{"formula": "tetragonal Al2CuRh4Cr", "sg": "P4/mmm, tetragonal", "xc": "r2SCAN meta-GGA", "bulk elastic modulus [GPa]": 212}
{"formula": "orthorhombic FeMnYO5", "sg": "Pbam, orthorhombic", "xc": "r2SCAN+U", "bulk elastic modulus [GPa]": 183}
{"formula": "orthorhombic Na2Te2O7", "sg": "Imma, orthorhombic", "xc": "r2SCAN meta-GGA", "bulk elastic modulus [GPa]": 112}
{"formula": "tetragonal Lu2Ba3O5Se", "sg": "P4/mmm, tetragonal", "xc": "r2SCAN meta-GGA", "bulk elastic modulus [GPa]": 79}
{"formula": "LaNi2GeSb", "sg": "P4/nmm", "xc": "r2SCAN meta-GGA", "bulk elastic modulus [GPa]": 113}
{"formula": "hexagonal CuSc6Se2", "sg": "P-62m, hexagonal", "xc": "r2SCAN meta-GGA", "bulk elastic modulus [GPa]": 80}
{"formula": "trigonal Cs2TeO3", "sg": "P321, trigonal", "xc": "r2SCAN+rVV10", "bulk elastic modulus [GPa]": 24}
{"formula": "tetragonal Al4V2Sc", "sg": "I4/mmm, tetragonal", "xc": "r2SCAN meta-GGA", "bulk elastic modulus [GPa]": 109}
{"formula": "rhombohedral Zn8RuSc3", "sg": "R3m, rhombohedral", "xc": "r2SCAN meta-GGA", "bulk elastic modulus [GPa]": 103}
{"formula": "Ba2MgAg4Ge3", "sg": "P-4m2", "xc": "r2SCAN meta-GGA", "bulk elastic modulus [GPa]": 56}
{"formula": "tetragonal Ga2La4O", "sg": "I4/mmm, tetragonal", "xc": "r2SCAN meta-GGA", "bulk elastic modulus [GPa]": 59}
{"formula": "HfP2S6", "sg": "P42/m", "xc": "r2SCAN meta-GGA", "bulk elastic modulus [GPa]": 26}